Task: estimate the harmonic transition-state theory on rev-vdW-DF2 result for Mo(NH3)I* → MoI* + NH3* on the Mo/N-terminated β-Mo2N(001) surface (remark: this method missed its lab check on barriers).
Answer: log10(k_f/s⁻¹) at 200 °C 4.9, log10(k_f/s⁻¹) at 300 °C 6.3 and log10(k_f/s⁻¹) at 400 °C 7.2

Q: What does HSE06 (partly with r2SCAN force constants) + T-matrix and Boltzmann transport give for an Y-for-Ge substitution (Y_Ge) in rutile germanium oxide (BTE-RTA, T = 300 K, q = -1, n_def = 1e20 cm⁻³, carrier-phonon scattering not included) (remark: the same calculation in r2SCAN missed its lab check on dopants that give free carriers; the defect's scattering is probably a little low)?
A: The cut-off frequency below which phonon modes account for 50% of the lattice heat conduction is 3.7 THz and the mean free path below which phonons carry 50% of the heat is 63 nm.

Q: What does RPBE//rev-vdW-DF2 give for CH3CH(CH3)NCCH2* dissociation into CH3CH(CH3)N* and CH2C* on the Al/Ni-terminated NiAl(110) surface?
A: The activation energy (E_a) relative to the adsorbed reactant state is 1.17 eV and the transition-state energy relative to the gas-phase reactant is 0.78 eV.

Q: What does r2SCAN ΔSCF on r2SCAN+rVV10 geometries give for a surface O atom (bonded to Si, and to B of the adsorbate; 0.3 Å below the adsorbate-free surface's top heavy atom) beside the adsorbed product of the step O-H* + BCl3 → O-BCl2* + HCl on α-cristobalite SiO2(101) with 4.9 single silanols per nm² (coverage 0.61 per nm²) (remark: its lab check passed, but had no case like this; the product may have lower forms)?
A: The O 1s core-electron binding energy (CEBE) from the adsorbate-free substrate's vacuum level on a scale anchored to one measured line is 538.67 eV, the ΔBE(O 1s) vs. the substrate peak is 0.70 eV, the ΔBE_initial(O 1s) vs. substrate peak is 0.70 eV and the O 1s core-level shift from the substrate line (final-state part only) is 0.00 eV.

Task: estimate the ωB97M-V/SMD//B3LYP-D4 result for the first intermediate of Si-N bond cleavage by H3PO4 in the silicon nitride cluster model Si(NH2)2F-NHSiH3 in water (no further explicit waters, etchant at 1 mol/L, associative path; at this point: adduct).
Answer: Si-N Wiberg bond order (bond to the leaving group) 0.82, partial charge on the central Si from IAO population analysis 1.80 e, IAO charge q(N) of the leaving atom -1.17 e and Wiberg bond index of the newly formed Si–O bond 0.58

Task: estimate the r2SCAN with HSE06 band edges result for Hf on Ga's site in CuAu-ordered GaAlAs2 (P-4m2) (an ordered alloy, with the pure elements as reservoirs) (remark: not checked against measurements).
Answer: formation energy (E_F = E_g/2) 0.54 eV and favored charge state for the Fermi level at the gap center 1 e

Task: estimate the RPBE at r2SCAN's lattice result for C on O's site next to Mg on Hf's site in monoclinic HfO2 (P21/c) (charge 0, at a 3-fold site of O, C1 symmetry).
Answer: carbon–oxygen bond distance in the defect center 1.331 Å

Q: What does B2GP-PLYP-D3(BJ)//ωB97X-D3(BJ) give for the electron-impact fragmentation of GeH3(OH) gas into the positive ion GeH3⁺ and the negative ion OH⁻ (remark: not checked against measurements)?
A: The thermochemical onset at 0 K is 10.41 eV.

Q: What does RPBE//rev-vdW-DF2 give for the reaction RuCl(CO)3* → RuCl(CO)2* + CO* on Al-terminated RuAl(100) (remark: the saddle has no imaginary mode on a rigid slab)?
A: The activation energy (E_a) relative to the adsorbed reactant state is 0.42 eV.

Task: estimate the ωB97M-V without VV10//ωB97X-D3(BJ) result for gaseous RuMe2 (name: dimethylruthenium) (remark: not checked against measurements).
Answer: average static electronic dipole polarizability 10.8 Å^3

Task: estimate the B3LYP-D4/C-PCM result for the second intermediate in the cleavage of the Ge–O bond of the GeO2 cluster model GeCl2(OH)-OGeH3 by OH⁻ in aqueous solution (3 further explicit waters, etchant at 1 mol/L, associative path; at this point: adduct).
Answer: germanium–oxygen separation along the bond to the leaving group 1.826 Å

Q: What does RPBE give for CaF2-type platinum dialuminide?
A: The cell length a is 5.981 Å.
When it is measured, a = 5.92 Å (cF12).